Calculated properties

Calculations on CuAl3As2Se2 (P-4m2) with LDA (remark: without LO-TO splitting) yield a highest optical phonon frequency at Γ of 401 cm-1.
With LDA, we obtain for Ca$_{2}$AsH (P$\bar{3}$m1) (remark: without LO-TO splitting) a highest optical phonon frequency at Γ of 505 cm-1.
Calculations on ZrTiMo$_{2}$Si$_{2}$ (P4mm) with HSE06 (remark: without LO-TO splitting) yield a highest optical phonon frequency at Γ of 406 cm-1.
Calculations on Pt5InAl4 (P4/mmm) with PBEsol (remark: without LO-TO splitting) yield a highest optical phonon frequency at Γ of 357 cm-1.
Calculations on Mg$_{3}$CaO$_{4}$ (Cmmm) with PBEsol (remark: without LO-TO splitting) yield a highest optical phonon frequency at Γ of 569 cm-1.
With PBEsol, we obtain for Pt$_{2}$CuSi (P4/mmm) (remark: without LO-TO splitting) a highest optical phonon frequency at Γ of 340 cm-1.
With SevenNet-l3i5+D3(BJ) (machine-learned potential), we obtain for LuZn3InO6 (R3m) (remark: without LO-TO splitting) a highest optical phonon frequency at Γ of 689 cm-1.
Calculations on BaSrCuO$_{2}$Se (I4/mmm) (+1.5% (001) biaxial strain) with PET-MAD-S 1.6 (machine-learned potential) (remark: without LO-TO splitting) yield a highest optical phonon frequency at Γ of 417 cm-1.
With PET-OMAD-S (machine-learned potential), we obtain for MgScPtRh (F$\bar{4}$3m) (remark: without LO-TO splitting) a highest optical phonon frequency at Γ of 301 cm-1.
With r2SCAN, we obtain for In2Al2P3As (P-4m2) (remark: without LO-TO splitting) a highest optical phonon frequency at Γ of 421 cm-1.
With HSEsol, we obtain for CaZr2TeO8 (Cmmm) (+3% biaxial strain in the (001) plane, other dimensions held) (remark: without LO-TO splitting) a highest optical phonon frequency at Γ of 755 cm-1.
Calculations on CoPt$_{7}$ (I4/mmm) with EAM (force field) (remark: without LO-TO splitting) yield a highest optical phonon frequency at Γ of 200 cm-1.
With PET-OMat-S (machine-learned potential), we obtain for CaIn$_{3}$ (Pm$\bar{3}$m) (remark: without LO-TO splitting) a highest optical phonon frequency at Γ of 171 cm-1.
With LDA, we obtain for CsCl-type RuZr (remark: without LO-TO splitting) a highest optical phonon frequency at Γ of 192 cm-1.
Calculations on Pd$_{2}$PtCu (P4/mmm) (constrained to the Pd$_{2}$PtAu lattice) with PBEsol+SOC (remark: without LO-TO splitting) yield a highest optical phonon frequency at Γ of 179 cm-1.
With PBEsol, we obtain for ordered NbAs$_{0.25}$P$_{0.75}$ (Pmm2) (remark: without LO-TO splitting) a highest optical phonon frequency at Γ of 386 cm-1.